Computed values

* Ti2PbC [P63/mmc], (0001) top surface, current along [11-20], single crystal with fully diffuse surfaces: r²SCAN + a Boltzmann size-effect model (remark: not checked against measurements; its bulk resistivity comes from a calculation that missed its lab check) film resistivity ρ at t = 5 nm, T = 295 K 18.7 μΩ-cm, film resistivity ρ at t = 10 nm, T = 295 K 16.6 μΩ-cm, film resistivity ρ at t = 20 nm, T = 295 K 15.6 μΩ-cm
* TiAl3-type TaPd3, (111) single crystal, in-plane transport perpendicular to [1-10], fully diffuse surface scattering (p = 0): r²SCAN + a Boltzmann size-effect model (remark: not checked against measurements; its bulk resistivity comes from a calculation that missed its lab check) film resistivity ρ at t = 5 nm, T = 295 K 29.4 μΩ-cm, film resistivity ρ at t = 10 nm, T = 295 K 21.0 μΩ-cm, film resistivity ρ at t = 20 nm, T = 295 K 16.3 μΩ-cm
* ScRuSi [Pnma], J ∥ [1-10] on (111), single crystal, Fuchs-Sondheimer-type diffuse surfaces with p = 0: r²SCAN + a Boltzmann size-effect model (remark: not checked against measurements; its bulk resistivity comes from a calculation that missed its lab check) film resistivity ρ at t = 5 nm, T = 295 K 132 μΩ-cm, film resistivity ρ at t = 10 nm, T = 295 K 119 μΩ-cm, film resistivity ρ at t = 20 nm, T = 295 K 113 μΩ-cm
* Nb3Be2 [P4/mbm], J ∥ [10-1] on (111), single crystal, Fuchs-Sondheimer-type diffuse surfaces with p = 0: r²SCAN + a Boltzmann size-effect model (remark: not checked against measurements; its bulk resistivity comes from a calculation that missed its lab check) film resistivity ρ at t = 5 nm, T = 295 K 55.0 μΩ-cm, film resistivity ρ at t = 10 nm, T = 295 K 49.3 μΩ-cm, film resistivity ρ at t = 20 nm, T = 295 K 46.5 μΩ-cm
* TaPd2 [Immm], (011) top surface, current in that plane and perpendicular to [100], single crystal with fully diffuse surfaces: r²SCAN + a Boltzmann size-effect model (remark: not checked against measurements; its bulk resistivity comes from a calculation that missed its lab check) film resistivity ρ at t = 5 nm, T = 295 K 52.8 μΩ-cm, film resistivity ρ at t = 10 nm, T = 295 K 40.1 μΩ-cm, film resistivity ρ at t = 20 nm, T = 295 K 33.3 μΩ-cm
* CrB-type vanadium monoboride, J ∥ [001] on (110), single crystal, Fuchs-Sondheimer-type diffuse surfaces with p = 0: r²SCAN + a Boltzmann size-effect model (remark: not checked against measurements; its bulk resistivity comes from a calculation that missed its lab check) film resistivity ρ at t = 5 nm, T = 295 K 19.4 μΩ-cm, film resistivity ρ at t = 10 nm, T = 295 K 14.4 μΩ-cm, film resistivity ρ at t = 20 nm, T = 295 K 11.6 μΩ-cm
* CaPd2P2 [I4/mmm], orientation-averaged, single crystal, diffuse surface scattering (p = 0): PBEsol + a Boltzmann size-effect model (remark: not checked against measurements; its bulk resistivity comes from a calculation that missed its lab check) film resistivity ρ at t = 5 nm, T = 295 K 35.9 μΩ-cm, film resistivity ρ at t = 10 nm, T = 295 K 28.6 μΩ-cm, film resistivity ρ at t = 20 nm, T = 295 K 24.8 μΩ-cm, film resistivity ρ at t = 50 nm, T = 295 K 22.5 μΩ-cm
* half-Heusler MgAuSn, (001) single crystal, in-plane transport perpendicular to [110], fully diffuse surface scattering (p = 0): r²SCAN + a Boltzmann size-effect model (remark: not checked against measurements; its bulk resistivity comes from a calculation that missed its lab check) film resistivity ρ at t = 5 nm, T = 295 K 18.2 μΩ-cm, film resistivity ρ at t = 10 nm, T = 295 K 13.3 μΩ-cm, film resistivity ρ at t = 20 nm, T = 295 K 10.4 μΩ-cm